pristine copper (111) substrate, surface Cu atom (bonded to 9 Cu, and to Cl of the adsorbate; 0.1 Å above the adsorbate-free surface's top heavy atom; one of 6 alike) beside reacted GaCl3 (split into ClGa (on Cu) and 2 × Cl (on Cu)), coverage 1.14 per nm² by r2SCAN ΔSCF on r2SCAN+rVV10 geometries (remark: its lab check passed, but had no case like this; other products may be lower) -> Cu 2p3/2 core-level binding energy relative to E_F (calibrated against one experimental peak) 932.56 eV, Cu 2p3/2 BE shift from the substrate signal -0.24 eV, initial-state part of BE(Cu 2p3/2) − BE(substrate Cu 2p3/2) -0.37 eV, final-state (screening) contribution to the Cu 2p3/2 binding energy shift from the substrate line 0.13 eV